Calculated properties

According to r²SCAN+rVV10, C14H18N12NiO8 in P-1, #2 has a 2p orbital population per N atom (occupied states) of 3.1, a band center ε_2p − E_VBM of occupied N states of -4.86 eV, a 1s orbital population per H atom (occupied states) of 0.5 and a band center ε_1s − E_VBM of occupied H states of -6.75 eV.

According to r²SCAN, tetragonal dimolybdenum boride has a 4d orbital population per Mo atom (occupied states) of 5.1, a Mo 4d-band center vs. EF (occupied states) of -3.15 eV, a 2p orbital population per B atom (occupied states) of 2.4 and a B 2p-band center vs. EF (occupied states) of -4.17 eV.

According to r²SCAN, dietzeite (Ca2CrO4(IO3)2·H2O) has a 3d orbital population per Cr atom (occupied states) of 3.9, a band center ε_3d − E_VBM of occupied Cr states of -3.52 eV, a 1s orbital population per H atom (occupied states) of 0.3, a band center ε_1s − E_VBM of occupied H states of -6.41 eV, a 5p orbital population per I atom (occupied states) of 2.2 and a band center ε_5p − E_VBM of occupied I states of -4.66 eV.

According to r²SCAN, Y2Au4Ga3Ge in P-4m2, #115 has a 4d orbital population per Y atom (occupied states) of 2.0, an Y 4d-band center vs. EF (occupied states) of -2.47 eV, a 5d orbital population per Au atom (occupied states) of 9.5, an Au 5d-band center vs. EF (occupied states) of -5.38 eV, a 4s orbital population per Ga atom (occupied states) of 1.3 and a Ga 4s-band center vs. EF (occupied states) of -6.91 eV.

At the r²SCAN level, Y2Rh6SiB in Fm-3m, #225 shows a 2p orbital population per B atom (occupied states) of 2.3 and a B 2p-band center vs. EF (occupied states) of -4.63 eV.

According to r²SCAN+rVV10, Y3C2 in P-3m1 has a 4d orbital population per Y atom (occupied states) of 1.8, a 2p orbital population per C atom (occupied states) of 3.4 and a C 2p-band center vs. EF (occupied states) of -1.37 eV.

At the r²SCAN level, ZrIn2Sb in P4mm, #99 shows a 4d orbital population per Zr atom (occupied states) of 3.2, a Zr 4d-band center vs. EF (occupied states) of -1.95 eV, a 5s orbital population per In atom (occupied states) of 1.2, an In 5s-band center vs. EF (occupied states) of -5.24 eV, a 5p orbital population per In atom (occupied states) of 1.9 and an In 5p-band center vs. EF (occupied states) of -3.74 eV.

According to r²SCAN, PaPu2Zn6 in R-3m, #166 has a 6d orbital population per Pa atom (occupied states) of 3.9, a Pa 6d-band center vs. EF (occupied states) of -2.72 eV, a 5f orbital population per Pa atom (occupied states) of 1.9, a Pa 5f-band center vs. EF (occupied states) of -1.00 eV, a 6d orbital population per Pu atom (occupied states) of 3.5 and a Pu 6d-band center vs. EF (occupied states) of -2.73 eV.

According to r²SCAN, LaFeAl9 in P63/mmc, #194 has a 3p orbital population per Al atom (occupied states) of 2.1 and an Al 3p-band center vs. EF (occupied states) of -3.83 eV.

According to r²SCAN, V2Ni4Pt3 in P-1 has a 3d orbital population per V atom (occupied states) of 3.9, a V 3d-band center vs. EF (occupied states) of -2.41 eV, a 3d orbital population per Ni atom (occupied states) of 8.8, a Ni 3d-band center vs. EF (occupied states) of -1.89 eV, a 5d orbital population per Pt atom (occupied states) of 8.9 and a Pt 5d-band center vs. EF (occupied states) of -4.30 eV.

At the r²SCAN level, (NH4)2AlB5O10·4H2O in C2221, #20 shows a 2p orbital population per N atom (occupied states) of 4.2, a band center ε_2p − E_VBM of occupied N states of -6.54 eV, a 1s orbital population per H atom (occupied states) of 0.4, a band center ε_1s − E_VBM of occupied H states of -6.51 eV, a 3p orbital population per Al atom (occupied states) of 0.7 and a band center ε_3p − E_VBM of occupied Al states of -3.50 eV.

According to r²SCAN, ErNi2Ge2 in I4/mmm has a 4p orbital population per Ge atom (occupied states) of 3.1 and a Ge 4p-band center vs. EF (occupied states) of -3.73 eV.

According to r²SCAN, HfTiCo2Ir2Zn2 in P-4m2, #115 has a 5d orbital population per Ir atom (occupied states) of 8.2, an Ir 5d-band center vs. EF (occupied states) of -3.01 eV, a 3d orbital population per Zn atom (occupied states) of 9.9 and a Zn 3d-band center vs. EF (occupied states) of -7.04 eV.

According to r²SCAN, Ca2Pd2Au15 in R-3m, #166 has a 4d orbital population per Pd atom (occupied states) of 9.6, a Pd 4d-band center vs. EF (occupied states) of -1.84 eV, a 5d orbital population per Au atom (occupied states) of 9.8 and an Au 5d-band center vs. EF (occupied states) of -4.41 eV.

According to r²SCAN, Sc2RhCuIn4 in Amm2 has a 5s orbital population per In atom (occupied states) of 1.1, an In 5s-band center vs. EF (occupied states) of -6.16 eV, a 5p orbital population per In atom (occupied states) of 2.4 and an In 5p-band center vs. EF (occupied states) of -3.08 eV.

At the r²SCAN level, LaNiAsN in P4/nmm, #129 shows a 4s orbital population per As atom (occupied states) of 1.4, an As 4s-band center vs. EF (occupied states) of -11.94 eV, a 4p orbital population per As atom (occupied states) of 3.3, an As 4p-band center vs. EF (occupied states) of -4.90 eV, a 2p orbital population per N atom (occupied states) of 3.9 and a N 2p-band center vs. EF (occupied states) of -3.72 eV.